Computed values

compound & space group & system & method & remark & result \\
\hline
a 4-layer stack of InSe in AbbA CaaC AccA CaaC stacking & - & sites lettered from the bottom, anions in capitals & LDA & not checked against measurements & site-averaged electrostatic potential difference φ_2 − φ_1 (layers indexed bottom to top) 33.3 mV; site-averaged electrostatic potential difference φ_3 − φ_2 (layers indexed bottom to top) -3.5 mV; site-averaged electrostatic potential difference φ_4 − φ_3 (layers indexed bottom to top) -19.4 mV \\
GaN(10$\bar{1}$0) with coadsorbed OH (one on each surface Ga) and H (one on each surface N) & - & etch step *Ga + *OH + HI(g) → *Ga-I + H2O(g) (HI turning OH into H2O), periodic slab with a lateral area of 0.99 nm² & RPBE//r2SCAN+rVV10 & not checked against measurements; a higher saddle may lie on the way; no saddle was found & activation energy relative to the start of the reaction path -0.15 eV; ΔE$_{overall}$ (maximum of later-state minus earlier-state energy, incl. desorption) 0.00 eV \\
aqueous Si(SiH$_{3}$)$_{2}$F-H + OH⁻ reaction (Si-H cleavage, Si cluster model) & - & explicit solvation by 3 further H2O, 1 mol dm⁻³ etchant, by an associative mechanism & DLPNO-CCSD(T)/CBS//B3LYP-D4 plus ωB97M-V/SMD solvation & this method missed its lab check & largest free energy barrier at 25 °C measured from the reactants or any preceding minimum 53.7 kJ/mol; decadic logarithm of the Eyring–Polanyi rate per bond in s⁻¹ at 25 °C with etchant at 1 mol dm⁻³ 3.4 \\
amorphous HfO$_{2}$ surface bearing 6.7 OH groups per nm² & - & bis(ethylcyclopentadienyl)ruthenium adsorbed on a full inhibitor layer of trimethoxy(propyl)silane (bound by Si(nPr)(OMe)3 + H* → SiC5H13O2* + CH4O; 2.5 per nm²), lateral cell area: 1.19 nm² & transition-state theory on optB88-vdW//r2SCAN+rVV10 & not checked against measurements; one patch of a glass that a learned potential made; with estimated vibrations & E$_{a}$(molecular desorption, 250 °C) in the Arrhenius rate law 0.85 eV; log10[k$_{des}$,mol (s⁻¹)] at 150 °C 8.1; log10[k$_{des}$,mol (s⁻¹)] at 250 °C 10.1; log10[k$_{des}$,mol (s⁻¹)] at 350 °C 11.4 \\
AlHF adsorbate on Al-terminated γ-TiAl (110) & - & - & rev-vdW-DF2 & this method missed its lab check & formation energy relative to Al(s) and HF(g) -2.23 eV \\
pyrrole adsorbed on bare Ge(100), with buckled dimers (p(2×2)) & - & molecularly adsorbed at 0.78 per nm² & r2SCAN+rVV10 & - & adsorbate net charge from Bader analysis 0.16 e; vacuum level shift upon adsorption -0.60 eV \\
near-interface C dangling bond backed by three Si, SiO$_{2}$ on the polar faces of 4H-SiC, model 4 & - & 0.9 Å inside 4H-SiC from interface 2, SiO$_{2}$/4H-SiC on the (000$\bar{1}$) C face & HSE06 & one site in one model & spin-only total magnetic moment of the supercell, charge state 0 1 Bohr magnetons; shortest bond distance from the C atom, to a neighbouring Si, charge state 0 1.85 Å; IAO atomic charge of C for the defect in charge state 0 -0.83 e; largest Hirshfeld-projected spin on any one atom, an C atom, charge state 0 0.60 Bohr magnetons \\
amorphous SiO$_{2}$ surface bearing 4.1 OH groups per nm² & - & reaction O-H* + WCl5 → O-WCl4* + HCl at a full inhibitor layer of (dimethylamino)trimethylsilane (bound by SiMe3(NMe2) + H* → SiC3H9* + C2H7N; 2.8 per nm²), supercell area 1.45 nm², p$_{gas}$ = 10 Pa & transition-state theory on r2SCAN+rVV10 & not checked against measurements; one patch of a glass that a learned potential made; the slab has a lower form; with estimated vibrations & lg(r$_{net}$ / s⁻¹) per site, competing pathways excluded, T = 250 °C -16.1; lg(r$_{net}$ / s⁻¹) per site, competing pathways excluded, T = 400 °C -12.6; lg(r$_{net}$ / s⁻¹) per site, competing pathways excluded, T = 550 °C -10.3 \\
3C-SiC & F-43m & interstitial Cr, in the growth that favours it most, with chemical potentials relative to the elements of -0.01 eV for Cr & r2SCAN with HSE06 band edges & a lower state may be missing; the defect may not keep this charge in a larger cell; an unsure finite-size correction; not checked against measurements & defect formation energy of the +4 charge state for E$_{F}$ at the valence band edge 2.95 eV \\
single gas-phase pair of neutral F and Mo atoms & - & putative electronic ground state & scalar-relativistic r2SCAN & - & HOMO eigenvalue at an interatomic distance of 0.2 Å -2.84 eV; HOMO eigenvalue at an interatomic distance of 0.25 Å -2.92 eV; HOMO eigenvalue at an interatomic distance of 0.3 Å -2.98 eV; HOMO eigenvalue at an interatomic distance of 0.35 Å -3.02 eV; HOMO eigenvalue at an interatomic distance of 0.4 Å -3.04 eV; HOMO eigenvalue at an interatomic distance of 0.45 Å -3.03 eV \\
monoclinic Ru$_{2}$Y$_{5}$ & No. 15 & r2SCAN-relaxed structure, b < c < a & r2SCAN & - & ⟨v$_{F}$⟩ 2.24 ×10⁵ m/s \\
reaction Ru(PhEt)(chd)* → Ru(chd)* + PhEt* on Ru(0001) precovered with 1.3 PhEt per nm² & - & 1.59 nm² cell, PhEt: ethylbenzene, chd: 1,3-cyclohexadiene & RPBE//rev-vdW-DF2 & any barrier to entering the layer is left out; the saddle is mainly another motion than the bond's breaking & E$_{TS}$ relative to the gas-phase reactant 2.72 eV \\
an isolated pair of neutral Na and Ba atoms & - & lowest electronic state found & scalar-relativistic r2SCAN & - & HOMO eigenvalue at an interatomic distance of 0.5 Å -3.31 eV; HOMO eigenvalue at an interatomic distance of 0.6 Å -3.61 eV; HOMO eigenvalue at an interatomic distance of 0.7 Å -2.73 eV; HOMO eigenvalue at an interatomic distance of 0.8 Å -3.16 eV; HOMO eigenvalue at an interatomic distance of 0.9 Å -2.53 eV; HOMO eigenvalue at an interatomic distance of 1 Å -3.37 eV \\
hafnon (HfO$_{4}$Si) & - & Si vacancy, charge -3, spin 1/2, about Cs symmetry, nucleus: Hf with 8 O at 2.05 to 2.26 Å, 2.05 Å from the atom with the most spin & HSE06 & this charge is never the stable one & spin-up minus spin-down electron count in the atom's Voronoi cell -0.004 electrons; site-projected net spin of p character (PAW sphere) 0.001 electrons; d-projected spin magnetization within the atom's PAW sphere -0.005 electrons \\
Cr interstitial inside the layer of free-standing monolayer 2H-MoSe$_{2}$ & - & - & rev-vdW-DF2 & - & stable charge state at midgap Fermi level 0.00 e \\
bare amorphous InGaZnO$_{4}$ substrate & - & F atom (in ClF2; bonded to Cl) of reacted ClF3 (split into ClF2 (on In and O) and F (on Zn)), adsorbed at a surface density of 0.86 × 10¹⁴ per cm² & r2SCAN ΔSCF on r2SCAN+rVV10 geometries & not checked against measurements; one small patch, and a learned potential made the glass; other products may be lower; less sure, as electrons probably drifted into a level that the hole pulls down & ΔE$_{B}$(F 1s) vs. the mean for inequivalent Cl-bound F in ClF$_{3}$(g) -0.98 eV; final-state (screening) part of the F 1s shift (relative to F bonded to Cl in gaseous ClF3, the mean over its unlike such atoms) -1.90 eV \\